TiSiC2 (space group R3m) | MACE-MPA-0 (machine-learned potential) (remark: without LO-TO splitting) | maximum zone-center phonon frequency (no LO-TO splitting) 615 cm-1
bismuth oxyselenide (Bi2O2Se) (space group I4/mmm, #139), sheared by +4.5% between the [100] and [001] axes | DFT-HSE06 | calculated minimum direct band gap 1.975 eV
NaPtInPb (space group F-43m, #216) | PET-OMat-S (machine-learned potential) | E_f -0.21 eV/atom
TiWO5 (space group Pmn2_1, #31) | DFT-PBE | cell volume per atom 13.5 A^3/atom
Ca3SnI8 (space group P3m1, #156), (0001) plane strained biaxially by -0.5% | rev-vdW-DF2 | electron band mass 0.41 m0
B2 HgMn | revPBE | near-Fermi-level density of states (DOS, window half-width ≈ 0.4 eV) 0.572 states/eV per atom | largest single-site spin moment (m_max) 3.765 Bohr magnetons; vs observed: ordered moment = 3.7 μB (powder, for Mn, neutron diffraction)
Co3Pt2Ni3 (space group Pm, #6), +4.5% [010] uniaxial strain, lateral dimensions fixed | DFT-PBEsol | calculated energy gap 0.00 eV
RhNiCu (space group P3m1, #156) | SevenNet-0 (machine-learned potential) (remark: without LO-TO splitting) | maximum zone-center phonon frequency (no LO-TO splitting) 253 cm-1
Mo7CrN8 (space group P3m1, #156), (0001) plane strained biaxially by +3.6% | SevenNet-l3i5 (machine-learned potential) | cell volume per atom 10.5 A^3/atom
Ge2SSe, two-dimensional (2D) nanosheet, +2% in-plane uniaxial strain perpendicular to the shortest lattice vector | DFT-PBEsol | strain-induced change in total energy 0.759 meV/atom | uniaxial stress as force per unit width (positive for tension) 0.307 N/m
CuSnF6 (space group R-3), +2% uniaxial strain along [0001] | DFT-PBE | near-Fermi-level density of states (DOS, window half-width ≈ 0.2 eV) 0.517 states/eV per atom | near-EF spin polarization -100 % | largest single-site spin moment (m_max) 0.756 Bohr magnetons
TiGeSi (space group P2), at 4 GPa | DFT-PBE | near-Fermi-level density of states (DOS, window half-width ≈ 0.4 eV) 0.365 states/eV per atom
Zr4GeAlC2 (space group P-6m2, #187) | DFT (LDA) | near-Fermi-level density of states (DOS, window half-width ≈ 0.2 eV) 0.374 states/eV per atom
PtNi3Al4 (space group P4/mmm), +0.8% biaxial strain in the (001) plane | DFT-PBE | a-axis length 2.937 Å | length of lattice vector c 11.88 Å | mass per unit volume 7.765 g/cm³ | mean nearest-neighbour distance 2.535 Å | shortest Pt–neighbor distance in the first coordination shell 2.667 Å | longest Pt–X distance (X = first-shell neighbor) 3.091 Å
NiPtAu2 (space group P-6m2, #187) | DFT-r2SCAN | E_f 0.13 eV/atom
ScAlN2 (space group P3m1, #156) | DFT-PBEsol (remark: without LO-TO splitting) | maximum zone-center phonon frequency (no LO-TO splitting) 662 cm-1